First-principles data

V-Pd-Cu compound VPd2Cu in I4/mmm by PBEsol -> transverse elastic wave velocity in the polycrystal 2.967 km/s, Debye temperature derived from elastic moduli 416.2 K
Ni2HfAs2 in P-3m1 by PET-OMat-S (machine-learned potential) -> C44 3.58 GPa, polycrystalline Poisson's ratio ν (Hill average) 0.439
GaAl5N5P in P3m1 by HSE12 -> density of states within about 0.4 eV of the Fermi energy 0.055 states/eV per atom
palladium aluminum selenide (PdAl2Se4) in I-42m by rMS-RPBEl -> density of states within about 0.2 eV of the Fermi energy 0.679 states/eV per atom
Fe-Al compound Fe5Al2 in R-3m by SevenNet-0 (machine-learned potential) -> wavenumber of the lowest-lying optical phonon at the Brillouin zone centre (negative if imaginary) 134.4 cm-1
yttrium sodium selenide (YNaSe2) in P-3m1 by PBEsol -> wavenumber of the lowest-lying optical phonon at the Brillouin zone centre (negative if imaginary) 97.28 cm-1, mean phonon thermal conductivity κph at a temperature of 300 K 3.378 W m-1 K-1, basal-plane (⊥ c) lattice thermal conductivity at T = 300 K 4.388 W m-1 K-1, c-axis phonon thermal conductivity κph at T = 300 K 1.358 W m-1 K-1, direction-averaged lattice contribution to the thermal conductivity at 300 K with every element isotopically pure 3.426 W m-1 K-1
Ti-Cu-Zn-Al compound TiCuZnAl in Pmmm by PET-OMat-S (machine-learned potential) -> bulk elastic modulus 110 GPa
ordered Y2Se1.5S0.5Te in C2 by PBEsol -> longitudinal acoustic velocity (polycrystalline average) 3.909 km/s, transverse elastic wave velocity in the polycrystal 2.177 km/s, Debye temperature derived from elastic moduli 231.2 K